DFT results

cubic zirconium trialuminide(111) surface, 11.8-Å-thick slab | HSE06 (remark: doubtful: it includes the strain energy of another functional's geometry) | surface energy 1.04 J/m2